Relaxed structures from a DFT study of an In vacancy near the interface of HfO2 on In-terminated InAs(001)

They can include metastable forms and reference structures, such as a clean host or a free molecule. Learned potentials proposed many of the starting structures, and made any amorphous part.

A periodic cell (As40H2Hf42In47O95, charge -1), relaxed in r2SCAN:
226
Lattice="12.2171 0 0 0 12.2171 0 -0.5656 0.4822 28.2393" pbc="T T T"
O 1.094 0.289 0.156
In 11.838 2.818 0.292
In 2.758 5.824 0.329
In 8.777 6.948 0.395
In 9.132 11.801 0.519
In 3.096 0.159 0.736
As 4.468 7.548 1.482
As 4.673 2.021 1.649
As 10.757 8.149 1.583
As 7.523 4.933 1.71
As 1.028 4.536 1.79
As 10.422 1.418 1.917
As 7.185 10.738 1.856
As 2.268 11.073 2.947
In 2.65 8.555 3.004
In 11.653 6.239 3.147
In 5.845 0.338 3.248
In 2.866 3.171 3.187
In 8.873 3.178 3.234
In 8.974 9.237 3.198
In 5.912 6.27 3.301
In 12.122 0.135 3.58
As 4.095 11.108 4.681
As 10.292 4.74 4.839
As 4.305 4.762 4.793
As 1.131 7.522 4.837
As 7.352 7.873 4.82
As 10.399 10.812 4.85
As 7.389 1.713 4.874
As 1.289 1.899 4.936
In 5.683 9.332 6.247
In 5.833 3.266 6.342
In 11.993 9.299 6.303
In 8.897 0.152 6.375
In 11.888 3.339 6.407
In 2.764 6.173 6.394
In 8.819 6.314 6.372
In 2.74 0.325 6.452
As 7.287 10.829 7.836
As 10.439 1.682 7.892
As 7.322 4.792 7.919
As 4.257 7.803 7.869
As 10.434 7.8 7.869
As 1.293 10.83 7.868
As 4.315 1.788 7.955
As 1.199 4.794 8.012
In 5.817 0.174 9.396
In 8.922 3.26 9.362
In 8.881 9.286 9.406
In 11.947 12.315 9.39
In 2.757 3.271 9.502
In 5.809 6.333 9.45
In 11.917 6.371 9.532
In 2.802 9.333 9.46
As 7.392 1.726 10.83
As 1.212 1.663 10.923
As 10.537 10.709 10.949
As 10.354 4.804 10.985
As 4.249 4.868 11.02
As 7.355 7.803 11.027
As 4.377 10.821 10.974
As 1.275 7.87 11.074
In 8.871 12.263 12.219
In 5.93 3.328 12.337
In 11.877 3.2 12.414
In 2.79 12.369 12.396
In 8.855 6.287 12.621
In 5.935 9.387 12.63
In 2.742 6.361 12.673
In -0.09 9.398 12.774
As 4.455 1.691 13.705
As 10.19 1.675 13.759
As 1.223 4.59 14.041
As 7.715 10.787 14
As 7.292 4.699 14.162
As 10.55 7.643 14.166
As 4.279 7.958 14.197
As 1.487 11.067 14.253
In 5.992 12.374 15.143
In 11.8 0.425 15.346
In 3.082 3.201 15.295
In 8.517 2.744 15.534
In 11.519 5.55 15.548
In 5.553 6.102 15.554
In 9.485 9.333 15.855
In 3.236 9.711 15.98
O 11.108 10.756 16.039
O 10.078 4.144 16.157
O 3.888 4.926 16.166
O 5.122 10.834 16.245
O 6.671 1.719 16.471
O 2.743 1.743 16.667
O -0.137 1.984 16.816
H 8.133 9.302 16.914
O 9.427 1.718 17.199
O 1.6 9.218 17.326
O 10.889 8.334 17.543
O 11.813 5.347 17.723
O 5.639 6.327 17.701
O 8.461 6.522 17.669
O 4.16 9.038 17.837
Hf -0.217 10.106 17.755
Hf 10.726 3.227 17.862
Hf 1.463 1.684 18.073
Hf 3.91 5.284 18.199
Hf 5.702 10.367 18.189
Hf 5.851 1.825 18.321
O 0.818 11.912 18.263
O 4.722 3.373 18.375
Hf 10.268 6.697 18.526
O 7.555 11.386 18.492
O 4.933 12.29 18.534
O 10.143 10.862 18.571
O 2.306 3.915 18.674
O 2.305 6.524 18.738
Hf 9.101 0.473 18.797
Hf 7.117 6.806 19.029
O 6.937 8.88 18.999
Hf 2.614 8.647 19.126
O 0.126 3.082 19.225
O 9.768 4.59 19.193
O 7.569 2.007 19.308
Hf 0.791 5.173 19.508
O 2.603 1.236 19.706
O 10.051 2.113 19.662
O 0.496 9.587 19.682
Hf 8.671 9.943 19.73
O 2.935 10.569 19.782
O 9.045 7.746 19.87
O 11.788 6.873 19.983
O 7.249 5.048 20.092
O 4.381 5.09 20.195
O 4.363 7.861 20.201
O 5.375 10.45 20.248
Hf 3.434 3.204 20.363
Hf 8.499 3.471 20.366
Hf 1.254 11.487 20.409
O 5.019 1.893 20.493
Hf 4.267 12.114 20.504
O 11.771 12.545 20.542
O 9.047 11.811 20.673
Hf 11.583 2.352 21.129
O 2.156 4.992 21.104
O 1.855 7.856 21.157
O 10.267 9.511 21.217
Hf -0.04 8.434 21.333
O -0.246 4.522 21.423
O 6.887 7.289 21.439
Hf 5.656 8.934 21.513
Hf 3.485 6.569 21.552
O 7.729 9.74 21.691
O 1.346 2.546 21.781
O 2.666 12.148 21.855
O 5.832 12.334 21.944
O 9.779 3.203 22.005
O 6.974 3.279 22.038
Hf 8.892 7.934 22.021
O 8.854 5.795 22.084
O 0.437 10.475 22.134
Hf 10.591 11.508 22.081
Hf 6.87 5.297 22.277
O 3.764 2.958 22.396
O 10.853 7.349 22.596
Hf 5.529 1.937 22.653
O 5.011 5.732 22.688
O 4.144 8.231 22.707
O 11.351 1.138 22.757
Hf 10.58 5.09 22.811
Hf 1.449 4.444 22.95
Hf 2.327 1.407 23.25
O 9.049 12.395 23.207
O 5.692 10.086 23.27
Hf 7.224 11.438 23.28
O 2.71 5.897 23.553
O 0.143 5.668 23.869
O 10.813 10.58 23.938
Hf 9.922 1.892 24.025
O 8.66 8.017 23.969
O 4.084 0.985 24.096
O 6.723 1.064 24.134
O 11.21 3.498 24.1
O 1.862 3.094 24.384
O 6.885 5.272 24.356
O 0.404 8.496 24.405
Hf 0.682 10.555 24.371
O 1.18 12.576 24.494
Hf 4.346 9.172 24.554
O 9.874 5.669 24.677
Hf 4.813 5.973 24.701
Hf 10.64 7.78 24.813
O 2.732 10.397 24.763
O 8.487 3.002 24.902
O 5.967 7.818 24.912
O 7.921 10.595 25.008
O 3.532 7.472 25.338
O 4.279 4.177 25.434
Hf 1.512 7.046 25.416
O 10.671 0.954 25.604
Hf 11.611 4.71 25.747
Hf 7.592 8.646 25.715
Hf 8.308 4.882 25.869
Hf 7.029 1.847 26.005
O 5.117 10.4 26.038
Hf 9.878 11.133 25.958
Hf 3.946 12.149 25.977
O 1.429 5.119 26.114
O 11.65 6.729 26.148
O 9.754 9.035 26.056
O -0.114 11.061 26.14
Hf 2.625 3.495 26.283
Hf 0.376 0.857 26.445
O 5.314 1.138 26.645
O 2.492 1.414 26.584
O 8.19 6.759 26.609
O 8.263 0.584 26.73
O 0.197 2.975 26.747
H 5.413 6.09 26.811
O 6.984 3.68 26.948
O 10.052 4.354 27.025
O 1.712 7.703 27.201
O 6.963 8.885 27.655
O 3.261 4.536 27.946
O 9.906 11.062 27.879
O 3.517 11.4 27.851
In 5.377 4.669 27.967
In 5.167 9.993 28.19

A periodic cell (As40H2Hf42In47O95, charge +1), relaxed in r2SCAN:
226
Lattice="12.2171 0 0 0 12.2171 0 -0.5656 0.4822 28.2393" pbc="T T T"
O 1.251 0.257 0.039
H 4.517 5.265 0.037
In 5.689 9.629 0.045
In 11.88 3.014 0.338
In 5.701 3.494 0.262
In 3.26 0.637 0.473
In 8.587 6.894 0.468
In 9.245 12.018 0.479
In 3.095 6.29 0.704
As 10.613 8.024 1.607
As 1.274 4.67 1.736
As 7.381 4.92 1.758
As 7.366 10.806 1.791
As 10.647 1.441 1.947
As 4.354 8.21 1.916
As 4.726 1.81 2.229
In 8.979 3.228 3.245
In 11.939 6.331 3.169
In 0.341 11.917 3.232
In 9.034 9.303 3.287
In 2.551 9.728 3.309
In 2.832 3.234 3.395
In 5.862 6.482 3.358
In 6.077 0.07 3.566
As 1.295 7.831 4.74
As 1.318 1.645 4.833
As 10.499 4.768 4.77
As 4.355 4.861 4.83
As 10.556 10.896 4.77
As 7.546 1.756 4.924
As 7.486 7.867 4.882
As 4.377 10.844 4.94
In 12.027 3.232 6.316
In 5.897 3.294 6.336
In 8.978 6.27 6.347
In 2.815 6.362 6.346
In 11.987 9.307 6.323
In 2.893 0.233 6.408
In 9.084 0.181 6.382
In 5.936 9.334 6.436
As 10.572 1.707 7.913
As 4.386 1.781 7.916
As 1.296 4.808 7.883
As 7.418 4.798 7.889
As 4.374 7.812 7.917
As 10.497 7.787 7.893
As 1.364 10.818 7.851
As 7.511 10.873 7.92
In 8.998 3.266 9.336
In 5.903 0.183 9.369
In 2.828 3.297 9.424
In 5.883 6.299 9.45
In 2.864 9.332 9.448
In -0.151 12.313 9.385
In 12.015 6.325 9.473
In 8.997 9.28 9.462
As 7.464 1.737 10.807
As 1.293 1.701 10.895
As 4.437 10.834 10.945
As 4.304 4.847 11.004
As 10.421 4.814 10.955
As 1.335 7.846 11.044
As 7.419 7.787 11.02
As 10.655 10.711 10.964
In 8.971 12.286 12.159
In 5.987 3.318 12.306
In 11.928 3.208 12.374
In 2.832 12.368 12.353
In 2.786 6.343 12.638
In 8.927 6.288 12.595
In 5.944 9.341 12.573
In -0.026 9.357 12.756
As 4.493 1.684 13.662
As 10.231 1.695 13.737
As 7.702 10.833 13.896
As 1.224 4.612 14.027
As 7.336 4.7 14.128
As 10.555 7.681 14.18
As 4.298 7.954 14.179
As 1.519 11.066 14.228
In 5.981 12.358 15.108
In 3.07 3.168 15.21
In 11.823 0.416 15.299
In 8.515 2.73 15.482
In 11.496 5.563 15.515
In 5.585 6.089 15.492
In 9.332 9.501 15.632
In 3.229 9.72 15.928
O 11.035 10.794 16.038
O 10.061 4.142 16.14
O 3.915 4.89 16.08
O 5.155 10.809 16.231
O 6.67 1.688 16.449
O 2.727 1.719 16.609
O -0.164 1.992 16.795
H 8.225 9.317 16.949
O 9.396 1.701 17.193
O 1.566 9.242 17.302
O 10.894 8.333 17.628
O 11.766 5.368 17.704
O 5.609 6.314 17.669
O 8.412 6.536 17.681
Hf -0.29 10.082 17.708
Hf 10.69 3.22 17.822
O 4.131 9.035 17.812
Hf 1.448 1.701 18.009
Hf 3.871 5.261 18.08
Hf 5.677 10.353 18.172
Hf 5.821 1.795 18.262
O 4.684 3.341 18.331
O 0.783 11.932 18.263
Hf 10.216 6.706 18.526
O 7.522 11.382 18.526
O 4.891 12.266 18.506
O 2.265 3.892 18.567
O 10.114 10.895 18.633
O 2.288 6.518 18.695
Hf 9.061 0.487 18.784
Hf 7.057 6.805 19.01
O 6.909 8.872 19.02
Hf 2.576 8.659 19.061
O 0.085 3.098 19.209
O 9.721 4.574 19.17
O 7.523 2.009 19.277
Hf 0.763 5.161 19.422
O 2.564 1.242 19.675
O 10.005 2.102 19.664
O 0.458 9.605 19.654
Hf 8.637 9.944 19.724
O 2.905 10.556 19.761
O 9.009 7.756 19.922
O 11.746 6.837 19.991
O 4.339 5.085 20.076
O 7.238 5.088 20.131
O 4.353 7.875 20.194
Hf 3.433 3.201 20.263
Hf 8.444 3.473 20.324
O 5.34 10.44 20.252
Hf 1.223 11.514 20.325
O 5.003 1.876 20.457
Hf 4.229 12.102 20.466
O 11.726 12.527 20.568
O 8.959 11.847 20.755
O 2.117 4.919 21.002
Hf 11.526 2.388 21.093
O 1.829 7.842 21.119
Hf -0.067 8.408 21.236
O 10.211 9.53 21.234
O -0.292 4.533 21.433
Hf 3.451 6.5 21.426
Hf 5.599 8.903 21.512
O 6.878 7.324 21.551
O 7.667 9.776 21.736
O 1.237 2.5 21.802
O 2.622 12.144 21.821
O 5.81 12.328 21.906
O 6.96 3.275 22.035
O 9.702 3.273 22.003
Hf 10.548 11.532 22.029
O 8.857 5.895 22.145
Hf 8.861 7.991 22.072
O 0.404 10.44 22.123
O 3.696 2.94 22.318
Hf 6.902 5.292 22.317
O 5 5.61 22.513
Hf 5.477 1.951 22.595
O 11.135 1.19 22.686
O 10.858 7.421 22.659
Hf 10.561 5.123 22.828
O 4.183 8.069 22.77
Hf 1.403 4.446 22.872
Hf 2.276 1.389 23.223
Hf 7.136 11.413 23.164
O 5.587 10.094 23.279
O 2.745 5.823 23.375
O 9.024 12.276 23.466
Hf 9.797 2.012 23.949
O 0.112 5.653 23.901
O 10.792 10.591 23.92
O 4.076 1 24.019
O 6.709 1.101 24.083
O 11.11 3.526 24.139
O 8.714 8.169 24.097
Hf 0.69 10.552 24.217
O 1.78 3.101 24.308
O 0.939 12.562 24.319
O 6.803 5.353 24.371
Hf 4.616 6.065 24.451
O 0.385 8.545 24.6
Hf 4.233 9.195 24.55
O 9.839 5.72 24.709
O 2.696 10.498 24.707
Hf 10.643 7.752 24.796
O 8.39 3.105 24.905
O 5.805 7.786 24.994
O 7.818 10.537 24.992
O 3.344 7.512 25.311
O 10.617 1.004 25.489
O 4.186 4.494 25.534
Hf 9.652 11.358 25.485
Hf 11.577 4.748 25.763
Hf 1.407 7.204 25.834
Hf 7.377 8.615 25.752
Hf 8.201 4.923 25.922
Hf 3.952 12.162 25.929
Hf 6.98 1.895 25.961
O 5.05 10.343 26.047
O 2.397 1.327 26.239
Hf 2.558 3.557 26.157
O 10.115 9.263 26.189
O -0.119 11.032 26.152
O 1.416 5.214 26.261
O 11.569 6.774 26.26
Hf 0.358 0.945 26.366
O 5.267 1.225 26.59
O 8.147 6.855 26.589
O 8.231 0.584 26.656
O 0.163 3.003 26.708
O 6.846 3.719 26.972
O 10.003 4.412 27.028
O 1.623 7.976 27.523
As 11.262 9.938 27.509
O 10.067 11.25 27.631
O 6.884 8.903 27.681
O 3.559 11.612 27.843
O 3.237 3.199 27.937

A periodic cell (As40H2Hf42In47O95, net moment 1 μB), relaxed in r2SCAN:
226
Lattice="12.2171 0 0 0 12.2171 0 -0.5656 0.4822 28.2393" pbc="T T T"
In 11.884 2.652 0.2
In 8.493 6.869 0.371
In 9.099 11.836 0.519
In 2.701 0.026 0.604
In 2.885 5.84 0.631
As 7.288 4.864 1.697
As 4.42 7.727 1.693
As 0.982 4.483 1.761
As 10.403 7.902 1.803
As 7.135 10.74 1.8
As 10.239 1.556 1.863
As 4.186 1.675 1.962
As 1.265 10.726 2.159
In 8.768 3.257 3.24
In 11.86 6.196 3.267
In 8.791 9.328 3.342
In 11.85 0.137 3.417
In 5.831 0.165 3.362
In 2.641 3.224 3.395
In 5.857 6.311 3.362
In 2.858 9.05 3.36
As 10.32 4.711 4.834
As 4.253 4.767 4.837
As 4.278 10.798 4.845
As 1.195 1.65 4.934
As 7.327 1.72 4.87
As 1.2 7.656 4.859
As 7.354 7.789 4.935
As 10.318 10.824 4.91
In 11.92 9.276 6.349
In 8.841 0.176 6.42
In 5.765 3.232 6.375
In 11.9 3.232 6.402
In 2.75 6.223 6.441
In 8.869 6.245 6.423
In 5.833 9.345 6.43
In 2.758 12.318 6.391
As 4.254 1.685 7.903
As 10.412 1.671 7.922
As 7.3 4.747 7.922
As 4.293 7.789 7.917
As 10.424 7.761 7.922
As 1.261 10.766 7.9
As 1.196 4.749 7.977
As 7.378 10.835 7.982
In 5.794 0.168 9.42
In 8.905 3.253 9.39
In 11.948 12.304 9.399
In 2.758 3.226 9.465
In 5.814 6.298 9.477
In 11.942 6.324 9.535
In 2.804 9.292 9.488
In 8.931 9.263 9.497
As 7.381 1.711 10.844
As 1.211 1.658 10.915
As 4.24 4.823 11.004
As 10.353 4.795 10.988
As 7.354 7.78 11.048
As 10.577 10.703 10.993
As 4.366 10.806 10.982
As 1.275 7.835 11.086
In 8.878 12.252 12.219
In 5.933 3.325 12.341
In 11.883 3.197 12.407
In 2.791 12.368 12.388
In 8.872 6.287 12.629
In 5.934 9.378 12.631
In 2.755 6.333 12.667
In -0.059 9.387 12.796
As 4.457 1.685 13.694
As 10.191 1.681 13.741
As 1.229 4.58 14.034
As 7.718 10.778 13.992
As 7.302 4.706 14.147
As 10.557 7.655 14.169
As 4.273 7.959 14.183
As 1.499 11.079 14.254
In 6.005 12.38 15.121
In 11.808 0.449 15.327
In 3.095 3.2 15.281
In 8.529 2.764 15.509
In 11.536 5.569 15.53
In 5.58 6.126 15.525
In 9.485 9.361 15.84
In 3.245 9.734 15.959
O 11.115 10.779 16.018
O 10.09 4.166 16.134
O 3.906 4.942 16.117
O 5.133 10.848 16.228
O 6.687 1.733 16.439
O 2.776 1.746 16.664
O -0.111 2.015 16.791
H 8.156 9.325 16.928
O 9.453 1.738 17.163
O 1.606 9.252 17.312
O 10.903 8.363 17.536
O 11.821 5.377 17.702
O 5.646 6.362 17.672
O 8.456 6.557 17.657
Hf -0.214 10.136 17.732
Hf 10.743 3.249 17.833
O 4.164 9.063 17.817
Hf 1.479 1.703 18.054
Hf 3.906 5.328 18.135
Hf 5.702 10.396 18.175
Hf 5.856 1.848 18.28
O 4.73 3.405 18.344
O 0.829 11.944 18.263
Hf 10.263 6.725 18.505
O 10.145 10.892 18.542
O 7.554 11.419 18.463
O 4.932 12.318 18.509
O 2.317 3.95 18.62
O 2.316 6.564 18.715
Hf 9.103 0.506 18.757
Hf 7.112 6.842 19.017
O 6.936 8.914 18.991
Hf 2.623 8.688 19.102
O 0.143 3.109 19.207
O 9.774 4.616 19.157
O 7.579 2.046 19.256
Hf 0.8 5.193 19.475
O 10.061 2.138 19.634
O 2.618 1.297 19.703
O 0.504 9.629 19.666
Hf 8.672 9.981 19.699
O 2.942 10.61 19.765
O 9.05 7.786 19.854
O 11.782 6.897 19.967
O 4.397 5.14 20.124
O 7.269 5.09 20.089
O 4.378 7.915 20.183
O 5.383 10.491 20.241
Hf 3.489 3.252 20.287
Hf 8.502 3.505 20.32
Hf 1.258 11.515 20.405
O 11.784 0.358 20.541
O 5.063 1.928 20.451
Hf 4.278 12.155 20.481
O 9.052 11.85 20.633
Hf 11.588 2.392 21.108
O 2.173 4.986 21.051
O 1.858 7.876 21.134
O 10.264 9.555 21.188
Hf -0.038 8.451 21.277
O -0.243 4.569 21.388
O 6.914 7.338 21.436
Hf 3.498 6.573 21.487
Hf 5.656 8.96 21.502
O 7.724 9.797 21.692
O 1.308 2.58 21.821
O 2.681 12.183 21.843
O 5.83 12.379 21.936
O 7.006 3.312 22.027
O 9.772 3.257 21.976
Hf 8.906 8.001 22.008
O 8.901 5.876 22.072
O 0.428 10.495 22.14
Hf 10.565 11.549 22.053
O 3.783 2.968 22.338
Hf 6.931 5.34 22.291
Hf 5.557 1.987 22.623
O 5.063 5.756 22.594
O 10.883 7.45 22.628
O 11.287 1.183 22.725
O 4.159 8.209 22.713
Hf 10.62 5.15 22.792
Hf 1.487 4.491 22.931
Hf 2.365 1.463 23.212
O 5.639 10.135 23.246
O 8.998 12.43 23.151
Hf 7.193 11.464 23.268
O 2.833 5.851 23.445
O 0.164 5.693 23.846
Hf 9.823 1.982 23.907
O 10.768 10.629 23.938
O 8.634 8.077 23.962
O 4.091 1.042 24.12
O 6.708 1.1 24.141
O 11.151 3.557 24.097
Hf 0.642 10.623 24.333
O 1.129 0.445 24.393
O 1.936 3.164 24.387
O 6.86 5.337 24.352
Hf 4.28 9.246 24.518
Hf 4.718 6.077 24.579
O 0.378 8.611 24.603
O 9.887 5.766 24.667
O 2.681 10.481 24.746
Hf 10.614 7.861 24.82
O 8.413 3.057 24.857
O 5.892 7.876 24.898
O 7.874 10.639 25.013
O 3.412 7.557 25.318
O 10.574 1.055 25.517
O 4.257 4.352 25.553
Hf 11.631 4.817 25.714
Hf 7.544 8.684 25.688
Hf 8.332 4.915 25.832
Hf 1.443 7.279 25.807
Hf 7.012 1.89 26.001
O 5.053 10.454 26.03
Hf 9.824 11.194 25.963
Hf 3.929 12.231 25.993
O 9.701 9.098 26.06
O -0.147 11.211 26.122
Hf 0.264 1.007 26.227
O 1.475 5.288 26.151
O 11.606 6.819 26.216
Hf 2.542 3.576 26.331
O 2.418 1.445 26.62
O 0.299 3.141 26.606
O 8.13 6.785 26.593
O 8.243 0.612 26.723
O 5.29 1.223 26.681
O 6.97 3.755 26.917
H 5.312 6.41 26.86
O 10.071 4.328 26.952
O 1.713 7.806 27.586
O 6.858 8.895 27.628
In 5.312 4.833 27.68
O 3.435 11.429 27.833
O 9.866 11.072 27.892
O 3.269 4.456 28.092
O 0.161 1.147 28.222
In 5.049 9.981 28.172

A periodic cell (As40H2Hf42In47O95, net moment 1 μB), relaxed in r2SCAN:
226
Lattice="12.2171 0 0 0 12.2171 0 -0.5656 0.4822 28.2393" pbc="T T T"
O 1.066 0.07 0.116
In 11.729 2.994 0.342
In 8.682 6.964 0.374
In 2.831 5.955 0.453
In 9.03 11.94 0.552
In 3.055 0.162 0.669
As 11.965 10.014 0.785
As 4.349 7.8 1.624
As 7.42 5.016 1.723
As 4.56 1.911 1.767
As 1.065 4.596 1.803
As 10.55 8.122 1.801
As 10.317 1.537 1.891
As 7.162 10.739 1.851
In 11.982 11.878 2.973
In 2.807 9.412 3.148
In 5.79 0.236 3.348
In 2.745 3.074 3.274
In 8.817 3.277 3.262
In 11.916 6.339 3.273
In 5.779 6.362 3.327
In 8.813 9.321 3.423
As 1.152 1.452 4.638
As 4.23 4.743 4.771
As 10.402 4.76 4.783
As 1.291 7.858 4.751
As 4.336 10.828 4.843
As 7.359 1.74 4.855
As 7.331 7.764 4.923
As 10.381 10.865 4.874
In 11.971 3.124 6.211
In 2.742 0.133 6.294
In 5.78 3.261 6.341
In 2.764 6.29 6.33
In 11.936 9.309 6.336
In 8.895 0.207 6.387
In 8.892 6.232 6.394
In 5.849 9.342 6.426
As 4.252 1.694 7.849
As 1.212 4.731 7.83
As 10.475 1.697 7.878
As 7.32 4.752 7.909
As 4.3 7.789 7.901
As 10.44 7.767 7.892
As 1.292 10.798 7.879
As 7.413 10.853 7.947
In 5.798 0.173 9.374
In 2.766 3.256 9.397
In 8.937 3.251 9.357
In 11.978 12.32 9.382
In 5.824 6.301 9.462
In 11.962 6.278 9.455
In 2.812 9.304 9.466
In 8.949 9.275 9.475
As 7.394 1.711 10.815
As 1.235 1.687 10.899
As 4.249 4.819 10.989
As 10.372 4.796 10.973
As 1.278 7.813 11.042
As 7.371 7.785 11.038
As 10.595 10.715 10.981
As 4.38 10.815 10.974
In 8.903 12.274 12.207
In 5.943 3.315 12.327
In 11.893 3.199 12.405
In 2.796 12.377 12.38
In 2.758 6.333 12.647
In 8.886 6.287 12.623
In 5.93 9.361 12.622
In -0.052 9.363 12.766
As 4.455 1.696 13.707
As 10.2 1.689 13.767
As 1.222 4.596 14.046
As 7.697 10.815 13.978
As 7.295 4.703 14.155
As 10.555 7.666 14.187
As 4.271 7.951 14.198
As 1.503 11.065 14.248
In 5.983 12.394 15.156
In 11.821 0.437 15.339
In 3.08 3.207 15.294
In 8.525 2.77 15.534
In 11.53 5.574 15.559
In 5.553 6.102 15.553
In 9.42 9.448 15.745
In 3.237 9.725 15.98
O 11.093 10.789 16.056
O 10.09 4.166 16.173
O 3.888 4.929 16.182
O 5.133 10.846 16.262
O 6.668 1.73 16.49
O 2.754 1.76 16.687
O -0.138 1.994 16.835
H 8.223 9.315 16.976
O 9.417 1.749 17.219
O 1.599 9.245 17.345
O 10.922 8.349 17.598
O 5.638 6.341 17.713
O 8.464 6.539 17.691
O 11.817 5.368 17.75
Hf -0.239 10.109 17.757
Hf 10.73 3.247 17.871
O 4.154 9.064 17.854
Hf 1.465 1.695 18.081
Hf 3.91 5.297 18.206
Hf 5.696 10.391 18.202
Hf 5.847 1.845 18.328
O 0.827 11.932 18.294
O 4.719 3.392 18.401
Hf 10.271 6.723 18.539
O 7.553 11.407 18.509
O 10.147 10.901 18.605
O 4.925 12.313 18.556
O 2.305 3.935 18.702
Hf 9.094 0.505 18.806
O 2.307 6.544 18.772
Hf 7.114 6.828 19.032
O 6.931 8.901 19.014
Hf 2.608 8.675 19.13
O 0.128 3.099 19.247
O 9.769 4.602 19.214
O 7.562 2.029 19.328
Hf 0.792 5.193 19.524
O 2.589 1.25 19.735
O 10.049 2.129 19.689
O 0.491 9.621 19.704
Hf 8.672 9.964 19.724
O 2.934 10.584 19.819
O 9.047 7.778 19.892
O 11.779 6.886 20.019
O 7.253 5.074 20.113
O 4.376 5.108 20.212
O 4.364 7.881 20.216
O 5.376 10.479 20.27
Hf 3.427 3.232 20.386
Hf 8.502 3.49 20.377
Hf 1.252 11.52 20.41
O 5.007 1.921 20.524
Hf 4.259 12.139 20.521
O 11.756 12.563 20.56
O 9.023 11.836 20.702
Hf 11.594 2.386 21.14
O 2.153 5.008 21.141
O 1.848 7.881 21.186
O 10.257 9.543 21.247
Hf -0.045 8.451 21.329
O -0.242 4.543 21.447
O 6.893 7.323 21.463
Hf 5.644 8.952 21.52
Hf 3.478 6.586 21.552
O 7.721 9.773 21.711
O 1.352 2.574 21.816
O 2.66 12.175 21.887
O 9.783 3.229 22.034
Hf 8.895 7.968 22.036
O 5.834 12.369 21.952
O 6.98 3.304 22.057
O 8.86 5.834 22.107
Hf 10.585 11.548 22.065
O 0.411 10.507 22.178
Hf 6.872 5.328 22.272
O 3.762 2.98 22.436
O 10.856 7.393 22.642
Hf 5.535 1.975 22.669
O 5.012 5.758 22.683
O 4.136 8.246 22.724
O 11.373 1.163 22.771
Hf 10.597 5.146 22.823
Hf 1.454 4.465 22.995
Hf 7.228 11.45 23.206
O 9.056 12.437 23.23
Hf 2.338 1.437 23.273
O 5.677 10.124 23.277
O 2.736 5.899 23.59
O 0.152 5.713 23.903
Hf 9.926 1.955 23.982
O 8.676 8.061 24.001
O 10.768 10.647 23.975
O 4.087 1.007 24.137
O 6.731 1.087 24.145
O 11.238 3.538 24.113
O 1.867 3.113 24.443
O 6.875 5.297 24.358
Hf 0.686 10.583 24.374
O 0.37 8.545 24.491
O 1.198 12.608 24.547
Hf 4.326 9.203 24.552
O 9.87 5.687 24.69
Hf 4.783 6.012 24.688
O 2.709 10.417 24.771
O 8.502 3.016 24.934
O 5.95 7.849 24.901
Hf 10.621 7.808 24.869
O 7.94 10.615 24.95
O 3.514 7.512 25.364
O 4.28 4.227 25.488
Hf 1.497 7.082 25.48
O 10.667 0.996 25.577
Hf 7.561 8.691 25.691
Hf 11.6 4.737 25.771
Hf 9.872 11.183 25.818
Hf 8.278 4.914 25.856
Hf 7.082 1.808 26.009
O 5.113 10.422 26.041
Hf 3.967 12.176 25.997
O 9.763 9.136 26.115
O -0.167 11.099 26.135
O 1.408 5.144 26.152
O 11.621 6.75 26.195
Hf 2.63 3.561 26.344
Hf 0.361 0.925 26.419
O 8.203 6.817 26.582
O 8.316 0.462 26.71
O 5.37 1.121 26.676
O 2.499 1.472 26.668
O 0.147 2.993 26.84
H 5.473 6.161 26.758
O 6.98 3.664 26.933
O 10.015 4.429 27.034
O 1.69 7.732 27.253
O 6.969 8.943 27.636
O 3.488 11.391 27.846
In 5.393 4.74 27.894
O 3.293 4.621 27.998
O 10.072 11.216 28.02
In 5.129 9.965 28.202
